Computed values

formula; symmetry; case; method; remark; result; experimental value
tetragonal Pt2Si; -; +1% (001) biaxial strain; DFT (r2SCAN); -; "density of states within about 0.2 eV of the Fermi level 0.280 states/eV per atom; mean Fermi velocity 9.481 10⁵ m/s; energy relative to the unstrained cell 2.869 meV/atom; mean in-plane stress, positive in tension 2.869 GPa"; -
Fe2CoPd5; P4/mmm; +0.75% (100) biaxial strain; EAM (force field); -; volume 13.8 Å³/atom; -
TaNb2VN4; R3m; -; SCAN; -; volume 10.4 Å³/atom; -
In2GaAlO6; P-6m2; +1.5% shear strain between [0001] and [11-20]; DFT (PBE); -; mean electron effective mass 0.22 m_e; -
Cs2SrPbCl6; P4/mmm; -; DFT (PBE); -; formation energy -1.94 eV/atom; -
2H-WSe2; -; at 2 gigapascals; GW (G0W0 from LDA); doubtful; calculated smallest direct gap 1.915 eV; WSe2 (2H, P63/mmc) at ambient pressure: smallest direct gap 1.71 eV (77 K, A exciton transition energy, exciton binding not added)
NaLiNb2O6; R3; +1% uniaxial deformation along [0001]; DFT (PBEsol); -; mean transverse strain -0.252 %; -
Cu2InGaO4; P2/m; -; DFT-LDA; -; "shear modulus (Hill average) 50.33 GPa; Young's modulus (Hill average) 136.9 GPa; Poisson's ratio (Hill average) 0.360; longitudinal speed of sound in a polycrystal 5.924 km/s; transverse speed of sound in a polycrystal 2.772 km/s"; -
InGaPSb; Cm; -; DFT-LDA; doubtful: it includes the strain energy of another functional's geometry; formation energy -0.11 eV/atom; -
YGa3Al4N8; Cm; -; DFT-LDA; -; hole mass (harmonic mean over directions) 3.190 m_e; -
Ag4Ga4SSe7; Pm; -; rev-vdW-DF2; -; "density 5.542 g/cm³; mean distance to the nearest neighbour 2.445 Å; lattice constant a 6.959 Å; lattice constant b 4.030 Å; lattice constant c 13.87 Å; β of the conventional cell 94.16 °"; -
Ga3Al4NAs6; R3m; -; DFT (r2SCAN); doubtful: the gap is so narrow that the bands may be inverted; hole mass (harmonic mean over directions) 0.184 m_e; -
Mo2N; R-3m; -; r2SCAN+D3(BJ); -; "density 9.599 g/cm³; mean distance to the nearest neighbour 2.142 Å; lattice constant a 2.874 Å; lattice constant c 14.94 Å; mean distance from the Mo site to its 3 nearest neighbours 2.142 Å"; Mo2N (fcc, Fm-3m): density 9.46 g/cm³
MgZn5O6; Cm; -1.2% uniaxial deformation along [100]; DFT (PBE); -; mean electron effective mass 0.19 m_e; -
TlInP2; R3m; -2% (11-20) biaxial strain; MACE-MPA-0+D3(BJ) (machine-learned potential); -; lowest optical phonon at the zone centre (negative if imaginary) 37.84 cm⁻¹; -
Sn2SiGe7C10; C2; +1.5% shear strain between [100] and [001]; GFN1-xTB (tight binding); -; "hole mass (harmonic mean over directions) 0.576 m_e; energy relative to the unstrained cell 1.190 meV/atom; shear stress 2.046 GPa"; -